Simulation summary

Q: What does SevenNet-l3i5 (machine-learned potential) give for Nb2Ru (P4/mmm)?
A: The mean atomic volume is 16.9 A^3/atom.

Task: estimate the r2SCAN+D3(BJ) result for tetragonal strontium cadmium molybdenum oxide Sr₂CdMoO₆ (I4/m, No. 87).
Answer: frequency of the lowest Γ-point optical mode (negative values denote imaginary frequencies) -77.64 cm-1, relative permittivity ε_r (electronic contribution, averaged over directions) 4.722, direction-averaged n(0) 2.173 and birefringence (n_e − n_o) 0.001

Q: What does r2SCAN+D3(BJ) give for rhombohedral tantalum niobium sulfide Ta₃NbS₈ (R-3m, No. 166) (using the Ta₃NbSe₈ cell parameters)?
A: The near-Fermi-level density of states (DOS, window half-width ≈ 0.4 eV) is 0.539 states/eV per atom.

Q: What does SOGGA11 give for orthorhombic nickel germanide?
A: The near-Fermi-level density of states (DOS, window half-width ≈ 0.2 eV) is 0.377 states/eV per atom.

Task: estimate the HSE06 result for rhombohedral Ba₃Zn₃AsP₂H₃ (R3, No. 146).
Answer: calculated energy gap 2.07 eV

Q: What does PET-OMAD-S+D3(BJ) (machine-learned potential) give for triclinic Na₃InI₂Cl₄ (P-1, No. 2) ((001) biaxial strain, ε = +1%)?
A: The mean atomic volume is 27.7 A^3/atom.

Task: estimate the optB88-vdW result for monoclinic AgAuAs₂O₄ (Pm, No. 6) (remark: doubtful).
Answer: hole effective mass (harmonic mean over directions) 0.749 m₀

Task: estimate the BEEF-vdW result for orthorhombic Ba₃SiO (Imma, No. 74) (pressurized to 1.5 GPa) (remark: doubtful: the gap is so narrow that the bands may be crossed or inverted).
Answer: calculated direct gap E_g,dir 0.092 eV